Simulation summary

When the (111) surface of MnRb2I6 [Fm-3m] (film thickness 12.8 Å) is calculated with r²SCAN, the largest on-site spin moment is 3.650 μB.
When a neutral H interstitial in Fr2MgH4 [I4/mmm] (35-atom cell) is calculated with BLYP (remark: doubtful: differences from other cells or methods may come from unequal k-meshes, smearings or other settings), the largest on-site spin moment is 0.269 μB.
When the (001) surface of CsTiTe2 [C2/c] (11.8 Å film) is calculated with r²SCAN, the largest on-site spin moment is 1.012 μB.
We ran r²SCAN on AgCo2NiF8 [Cmmm] (remark: not the ground state) and found that its largest on-site spin moment is 2.869 μB.
We ran HSE06 on a Ti-for-vanadium substitution in V2Ba2O5 [P4/mmm] (1 of 8 replaced) and found that its largest on-site spin moment is 1.963 μB.
When the (110) surface of Fe2IrAl3 [P4/mmm] (4.1 Å film) is calculated with PBEsol+SOC, the largest on-site spin moment is 2.161 μB and the largest magnitude of the atomic orbital moment μ_L is 0.063 μB.
When VLa2MgO6 [R-3] is calculated with r²SCAN, the largest on-site spin moment is 0.832 μB.
We ran r²SCAN on the (11-20) surface of LiMnIrO6 [P312] (5.0 Å film) and found that its largest on-site spin moment is 1.569 μB.